Simulation summary

crystal; symmetry; functional; result
F8H11N; P21/c; r2SCAN+rVV10; "electron density of states mass 0.60 m_e; effective density of conduction states at 300 K 1.2e+19 per cm³; distance to the next conduction band 0.63 eV; hole density of states mass 33 m_e; effective density of valence states at 300 K 4.9e+21 per cm³; distance to the next valence band 0.00 eV"
Cl8Cu3Pd; C2/m; r2SCAN+rVV10; "electron density of states mass 17 m_e; effective density of conduction states at 300 K 1.8e+21 per cm³; distance to the next conduction band of its spin 0.21 eV; hole mass 4.3 m_e; hole density of states mass 4.1 m_e; effective density of valence states at 300 K 2.1e+20 per cm³"